- the gas-phase oxidative addition MoCp2 + GeH4 → MoH(GeH3)Cp2: r2SCAN-D4//ωB97X-D3(BJ) (remark: the same calculation in ωB97M-V missed its lab check on activation energies; spin-contaminated) enthalpy of activation at 298 K (singlet pathway, from separated reactants) 27.5 kJ/mol